Simulation summary

DFT-PBEsol gives PbSi$_2$CGe$_2$ in P3m1, No. 156 ((11$\bar{2}$0)-plane biaxial strain: +2%) an electronic density of states near the Fermi level (within about 0.2 eV) of 0.077 states/eV per atom, an energy relative to the unstrained structure of 8.629 meV per atom and a mean in-plane normal stress in the tension-positive convention of 3.295 GPa.
LAK gives VMnGa in I4mm, No. 107 (ε_[001] = -1.5%, uniaxial) an electronic density of states near the Fermi level (within about 0.2 eV) of 0.934 states/eV per atom, an avg. Fermi velocity v$_F$ of 2.518 10⁵ m/s, an energy relative to the unstrained structure of 1.587 meV per atom and an axial stress under uniaxial loading (tensile positive) of -1.881 GPa.